Calculated properties

crystal & space group & method & remark & result \\
\hline
BaSr3Cd2Sb4 & Cm, no. 8 & HSE06 & - & V/N 35.4 Å³ per atom \\
TiPtZn & Cmcm, no. 63 & HSE06 & without LO-TO splitting & highest phonon wavenumber at q = 0 (without LO–TO splitting) 271 cm⁻¹ \\